DFT results

With DFT-r2SCAN, we obtain for a (010) film of TiAl2 (about 12 Å thick, with Ir for the outermost Al) a calculated E_gap of 0.00 eV.